Calculated properties

## In(OH)2(H2O)-OIn(OH)2(H2O) cluster model of In2O3 at the second transition state of indium–oxygen bond scission by H2PO4⁻ in aqueous medium, 3 further explicit waters, etchant at 1 mol/L, a path on which the metal first binds the new group; at this point: In-O breaks
B3LYP-D4/C-PCM results
interatomic distance r(In-O) for the bond to the departing group: 2.970 Å
imaginary frequency (absolute value): 96 cm-1